DFT results

crystal; space group; system; theory; ionisation energy [eV]
CdK2Cs2P2(11-20) slab; #166; t_film = 5.8 Å; DFT (PBEsol); 2.05